Simulation summary

Calculations on Ni<sub>2</sub>ZrGeN<sub>4</sub> [Cm, monoclinic] with optB88-vdW yield a density of states within about 0.2 eV of the Fermi level of 0.430 states/eV per atom.

Calculations on AuBiH4 [Cmmm] with r²SCAN+D3(BJ) yield a density of states within about 0.2 eV of the Fermi level of 0.225 states/eV per atom.

Calculations on Sn2Ge3 [Cm] with r²SCAN+rVV10 yield a density of states within about 0.2 eV of the Fermi level of 0.023 states/eV per atom.

Calculations on Cu3Au-type Pt<sub>3</sub>Sn with DFT-PBEsol yield a density of states within about 0.2 eV of the Fermi level of 0.301 states/eV per atom and a mean Fermi velocity of 2.990 10⁵ m/s.

With DFT-PBEsol, we obtain for ZrPtSi<sub>2</sub> [Pmn2<sub>1</sub>, orthorhombic] a density of states within about 0.2 eV of the Fermi level of 0.285 states/eV per atom.

With DFT (LDA), we obtain for Pt2AgNiSi4 [Pm] a density of states within about 0.2 eV of the Fermi level of 0.359 states/eV per atom.

With DFT-r2SCAN, we obtain for tetragonal SrRuO<sub>3</sub> [I4/mcm, tetragonal] a density of states within about 0.2 eV of the Fermi level of 0.250 states/eV per atom, a spin polarisation near the Fermi level of -85.83 % and a largest spin moment on one atom of 1.431 μB. When SrRuO3 (perovskite, Pnma) is measured, the ordered moment is 1.4 μB (for Ru, neutron diffraction).

Calculations on Ti<sub>3</sub>Pd<sub>5</sub> [P4/mmm, tetragonal] with DFT-PBEsol yield a density of states within about 0.2 eV of the Fermi level of 0.670 states/eV per atom.

With DFT (LDA), we obtain for TaGa3 [I4/mmm] (+2% biaxial strain in the (001) plane) a density of states within about 0.2 eV of the Fermi level of 0.214 states/eV per atom, an energy relative to the unstrained cell of 12.23 meV/atom and a mean in-plane stress, positive in tension of 6.281 GPa.

Calculations on Ge<sub>6</sub>O [P-31m, trigonal] (at a pressure of 20 GPa) with DFT-PBEsol (remark: doubtful: the k-mesh, or the interpolation on it, may be too coarse) yield a density of states within about 0.2 eV of the Fermi level of 0.415 states/eV per atom.

With DFT-PBE, we obtain for MnP-type PtGe [Pnma, orthorhombic] (sheared by +2.4% between the [001] and [100] axes) a density of states within about 0.2 eV of the Fermi level of 0.255 states/eV per atom, an energy relative to the unstrained cell of 2.312 meV/atom and a shear stress of 1.828 GPa.

Calculations on ThNi<sub>2</sub>Ge<sub>2</sub> [I4/mmm, tetragonal] (under biaxial strain of +0.75% in the (001) plane) with AM05 yield a density of states within about 0.2 eV of the Fermi level of 0.538 states/eV per atom, an energy relative to the unstrained cell of 1.366 meV/atom and a mean in-plane stress, positive in tension of 1.720 GPa.